Calculated properties

MACE-MPA-0 (machine-learned potential) gives NaO5PZr (C2/c, No. 15) ((001) plane strained biaxially by +2.4%) an energy difference ΔE with respect to the unstrained lattice of 7.091 meV/atom and an average in-plane stress (σxx + σyy)/2 (tensile > 0) of 3.481 GPa. SevenNet-l3i5 (machine-learned potential) gives Br6CdCrK (P312, No. 149) ((0001) plane strained biaxially by -0.5%) an energy difference ΔE with respect to the unstrained lattice of 0.196 meV/atom and an average in-plane stress (σxx + σyy)/2 (tensile > 0) of -0.183 GPa. SevenNet-0+D3(BJ) (machine-learned potential) gives ordered Ga0.25Al0.75P (Pmm2, No. 25) ((100) plane strained biaxially by -0.75%) an energy difference ΔE with respect to the unstrained lattice of 0.950 meV/atom and an average in-plane stress (σxx + σyy)/2 (tensile > 0) of -1.026 GPa. PET-OMAD-S+D3(BJ) (machine-learned potential) predicts that AlSCl (R3m) (+1.6% uniaxial strain along [11-20]) has an energy difference ΔE with respect to the unstrained lattice of 1.329 meV/atom and an applied uniaxial stress (σ > 0 for tension) of 1.208 GPa. DFT-PBEsol gives Ni3Sn4 (C2/m, No. 12) (under uniaxial strain of -3.6% in the [100] direction) an energy difference ΔE with respect to the unstrained lattice of 11.52 meV/atom and an applied uniaxial stress (σ > 0 for tension) of -5.661 GPa. PET-MAD-S 1.6 (machine-learned potential) gives Sn (Cmcm, No. 63) ((001) plane strained biaxially by +3%, remaining dimensions unchanged) an energy difference ΔE with respect to the unstrained lattice of 17.26 meV/atom and an average in-plane stress (σxx + σyy)/2 (tensile > 0) of 2.272 GPa. MACE-MPA-0 (machine-learned potential) gives Al5Ni2Ru3 (P2/m, No. 10) ((001) plane strained biaxially by +1.5%, remaining dimensions unchanged) an energy difference ΔE with respect to the unstrained lattice of 7.461 meV/atom and an average in-plane stress (σxx + σyy)/2 (tensile > 0) of 5.876 GPa. PET-OMAD-S (machine-learned potential) gives BaN2Zr (P4/nmm, No. 129) (under uniaxial strain of +1.5% in the [001] direction) an energy difference ΔE with respect to the unstrained lattice of 0.957 meV/atom and an applied uniaxial stress (σ > 0 for tension) of 1.070 GPa. DFT (LDA) predicts that MgPb3Se6Sn2 (P3m1, No. 156) (under uniaxial strain of +2% in the [11-20] direction) has an energy difference ΔE with respect to the unstrained lattice of 2.118 meV/atom and an applied uniaxial stress (σ > 0 for tension) of 1.334 GPa. rVV10 gives laitakarite (Bi4Se3) ((10-10) plane strained biaxially by +2%) an energy difference ΔE with respect to the unstrained lattice of 3.633 meV/atom and an average in-plane stress (σxx + σyy)/2 (tensile > 0) of 0.956 GPa. DFT-PBEsol predicts that Ge5Se7Sn2 (R-3m, No. 166) ((0001) plane strained biaxially by -1.5%) has an energy difference ΔE with respect to the unstrained lattice of 3.314 meV/atom and an average in-plane stress (σxx + σyy)/2 (tensile > 0) of -1.409 GPa. DFT-PBEsol gives Sb4Te3 (R-3m) (-3% uniaxial strain along [11-20]) (remark: doubtful: it relaxed to a cell whose proportions differ from the given one's by over 8%) an energy difference ΔE with respect to the unstrained lattice of 4.467 meV/atom and an applied uniaxial stress (σ > 0 for tension) of -1.450 GPa.